First-principles data

Task: estimate the HSE06+SOC result for electrons in BiPd2O4 (P-1).
Answer: Seebeck coefficient S at T = 600 K and doping concentration 1e+18 cm⁻³ 70 μV K⁻¹, Seebeck coefficient S at T = 600 K and doping concentration 1e+19 cm⁻³ -352 μV K⁻¹, Seebeck coefficient S at T = 600 K and doping concentration 1e+20 cm⁻³ -305 μV K⁻¹ and Seebeck coefficient S at T = 600 K and doping concentration 1e+21 cm⁻³ -127 μV K⁻¹

Q: What does r2SCAN+SOC give for conduction-band electrons in KNa2AuO2 (Pnnm, No. 58)?
A: The Seebeck coefficient S at T = 600 K and doping concentration 1e+18 cm⁻³ is -721 μV K⁻¹, the Seebeck coefficient S at T = 600 K and doping concentration 1e+19 cm⁻³ is -523 μV K⁻¹, the Seebeck coefficient S at T = 600 K and doping concentration 1e+20 cm⁻³ is -326 μV K⁻¹ and the Seebeck coefficient S at T = 600 K and doping concentration 1e+21 cm⁻³ is -144 μV K⁻¹.

Q: What does r2SCAN+SOC give for conduction-band electrons in Mg2Rh5GaB2 (P4/mbm, No. 127) (remark: The undoped crystal's own electrons and holes change the coefficient by 10 μV/K or more up to 10²¹ per cm³ at 300 K, up to 10²¹ at 600 K and up to 10²¹ at 900 K, and the second set's often at heavier doping and lower temperature too. Those values, of which some even have their sign reversed, hang on the overlap, and on giving electrons and holes the same relaxation time. r2SCAN can close a real gap)?
A: The Seebeck coefficient S at T = 600 K and doping concentration 1e+18 cm⁻³ is 19 μV K⁻¹, the Seebeck coefficient S at T = 600 K and doping concentration 1e+19 cm⁻³ is 19 μV K⁻¹, the Seebeck coefficient S at T = 600 K and doping concentration 1e+20 cm⁻³ is 19 μV K⁻¹ and the Seebeck coefficient S at T = 600 K and doping concentration 1e+21 cm⁻³ is 20 μV K⁻¹.

Q: What does r2SCAN+SOC give for holes in MgGa2Te4 (I-4)?
A: The Seebeck coefficient S at T = 600 K and doping concentration 1e+18 cm⁻³ is 607 μV K⁻¹, the Seebeck coefficient S at T = 600 K and doping concentration 1e+19 cm⁻³ is 410 μV K⁻¹, the Seebeck coefficient S at T = 600 K and doping concentration 1e+20 cm⁻³ is 220 μV K⁻¹ and the Seebeck coefficient S at T = 600 K and doping concentration 1e+21 cm⁻³ is 79 μV K⁻¹.

Q: What does r2SCAN+SOC give for valence-band holes in CaLa2Ta2N6 (I4/mmm, No. 139) (remark: The undoped crystal's own electrons and holes change the coefficient by 10 μV/K or more up to 10¹⁸ per cm³ at 300 K, up to 10¹⁹ at 600 K and up to 10²⁰ at 900 K, and the second set's often at heavier doping and lower temperature too. Those values, of which some even have their sign reversed, hang on the gap, and on giving electrons and holes the same relaxation time. r2SCAN usually makes a gap too narrow. HSE06 gives these bands a gap of 0.78 eV)?
A: The Seebeck coefficient S at T = 600 K and doping concentration 1e+18 cm⁻³ is -156 μV K⁻¹, the Seebeck coefficient S at T = 600 K and doping concentration 1e+19 cm⁻³ is 148 μV K⁻¹, the Seebeck coefficient S at T = 600 K and doping concentration 1e+20 cm⁻³ is 193 μV K⁻¹ and the Seebeck coefficient S at T = 600 K and doping concentration 1e+21 cm⁻³ is 66 μV K⁻¹.

Task: estimate the r2SCAN+SOC result for valence-band holes in CaTi(BO3)2 (R-3, No. 148).
Answer: Seebeck coefficient S at T = 600 K and doping concentration 1e+18 cm⁻³ 788 μV K⁻¹, Seebeck coefficient S at T = 600 K and doping concentration 1e+19 cm⁻³ 590 μV K⁻¹, Seebeck coefficient S at T = 600 K and doping concentration 1e+20 cm⁻³ 392 μV K⁻¹ and Seebeck coefficient S at T = 600 K and doping concentration 1e+21 cm⁻³ 200 μV K⁻¹

Q: What does r2SCAN+SOC give for valence-band holes in BiO(NO3) (Aem2, No. 39) (remark: The holes are so heavy that they may hop rather than move in bands, which the calculation assumes)?
A: The Seebeck coefficient S at T = 600 K and doping concentration 1e+18 cm⁻³ is 840 μV K⁻¹, the Seebeck coefficient S at T = 600 K and doping concentration 1e+19 cm⁻³ is 642 μV K⁻¹, the Seebeck coefficient S at T = 600 K and doping concentration 1e+20 cm⁻³ is 443 μV K⁻¹ and the Seebeck coefficient S at T = 600 K and doping concentration 1e+21 cm⁻³ is 244 μV K⁻¹.

Q: What does r2SCAN+SOC give for conduction-band electrons in InF (P4/nmm, No. 129) (remark: The undoped crystal's own electrons and holes change the coefficient by 10 μV/K or more up to 10²⁰ per cm³ at 300 K, up to 10²¹ at 600 K and up to 10²¹ at 900 K, and the second set's often at heavier doping and lower temperature too. Those values hang on the overlap, and on giving electrons and holes the same relaxation time. r2SCAN can close a real gap. HSE06 gives these bands no gap)?
A: The Seebeck coefficient S at T = 600 K and doping concentration 1e+18 cm⁻³ is -14 μV K⁻¹, the Seebeck coefficient S at T = 600 K and doping concentration 1e+19 cm⁻³ is -15 μV K⁻¹, the Seebeck coefficient S at T = 600 K and doping concentration 1e+20 cm⁻³ is -15 μV K⁻¹ and the Seebeck coefficient S at T = 600 K and doping concentration 1e+21 cm⁻³ is -17 μV K⁻¹.

Task: estimate the HSE06+SOC result for valence-band holes in chalcopyrite AgInTe2.
Answer: Seebeck coefficient S at T = 600 K and doping concentration 1e+18 cm⁻³ 537 μV K⁻¹, Seebeck coefficient S at T = 600 K and doping concentration 1e+19 cm⁻³ 342 μV K⁻¹, Seebeck coefficient S at T = 600 K and doping concentration 1e+20 cm⁻³ 165 μV K⁻¹ and Seebeck coefficient S at T = 600 K and doping concentration 1e+21 cm⁻³ 56 μV K⁻¹

Q: What does HSE06+SOC give for holes in Al2WO6 (P42/mnm)?
A: The Seebeck coefficient S at T = 600 K and doping concentration 1e+18 cm⁻³ is 646 μV K⁻¹, the Seebeck coefficient S at T = 600 K and doping concentration 1e+19 cm⁻³ is 448 μV K⁻¹, the Seebeck coefficient S at T = 600 K and doping concentration 1e+20 cm⁻³ is 254 μV K⁻¹ and the Seebeck coefficient S at T = 600 K and doping concentration 1e+21 cm⁻³ is 90 μV K⁻¹.

Q: What does HSE06+SOC give for holes in CsK2PdF5 (P4/mbm) (remark: The holes are so heavy that they may hop rather than move in bands, which the calculation assumes)?
A: The Seebeck coefficient S at T = 600 K and doping concentration 1e+18 cm⁻³ is 839 μV K⁻¹, the Seebeck coefficient S at T = 600 K and doping concentration 1e+19 cm⁻³ is 641 μV K⁻¹, the Seebeck coefficient S at T = 600 K and doping concentration 1e+20 cm⁻³ is 442 μV K⁻¹ and the Seebeck coefficient S at T = 600 K and doping concentration 1e+21 cm⁻³ is 242 μV K⁻¹.

Q: What does HSE06 give for valence-band holes in TmCuPb (P63mc, No. 186)?
A: The Seebeck coefficient S at T = 600 K and doping concentration 1e+18 cm⁻³ is -19 μV K⁻¹, the Seebeck coefficient S at T = 600 K and doping concentration 1e+19 cm⁻³ is -19 μV K⁻¹, the Seebeck coefficient S at T = 600 K and doping concentration 1e+20 cm⁻³ is -19 μV K⁻¹ and the Seebeck coefficient S at T = 600 K and doping concentration 1e+21 cm⁻³ is 0 μV K⁻¹.